According to r2SCAN+rVV10, PdCu2Be6 in I4/mmm has an atomic volume of 9 Å^3/atom.

At the r2SCAN+rVV10 level, Ag$_{2}$Cd$_{7}$S$_{8}$ in I$\bar{4}$m2, No. 119 shows a formation enthalpy of -0.6 eV atom⁻¹.

At the DFT (r2SCAN) level, interstitial H in Ni3InGa2 in P6/mmm (remark: in a cell of 12 atoms) shows an E$_{bind}$ (single H interstitial) of -0.44 eV and a change in cell volume induced by one extra hydrogen atom of 2.1 Å3.

At the DFT (r2SCAN) level, Hf$_{4}$InN in P2/m, No. 10 shows a minimum swap energy ΔE$_{swap}$ over pairs of unlike atoms of 0.81 eV.

At the G0W0 from r2SCAN level, Bi2MgS4 in Fd-3m shows a computed E$_{g}$,dir − E$_{g}$ (G0W0, no excitonic effects) of 0.42 eV.

According to r2SCAN+rVV10, ordered Hg$_{0.5}$Cd$_{0.5}$Te$_{0.2}$S$_{0.8}$ in P2$_{1}$, No. 4 has a calculated density of 6.41 g cm⁻³, a ΔE vs. competing phases of 32 meV per atom and an E$_{coh}$ per atom of 2.47 eV atom⁻¹.

At the r2SCAN+rVV10 level, rock-salt YTe in Fm-3m shows a net spin moment of 0.0 μ_B/atom.

According to DFT (r2SCAN), the (001) face of TaAgAl in P2/m, No. 10 has a surface formation energy of 0.9 J m⁻².